Simulation summary

Crystal	Space group	Case	Theory	Calculated largest energy gap near the Fermi level [eV]	Calculated energy gap between occupied and unoccupied states [eV]
ordered AlP₀.₂₅As₀.₇₅	Pmm2	P_As⁰ center (site 1 of 2), 32-atom cell	HSE06@PBE	1.994	1.994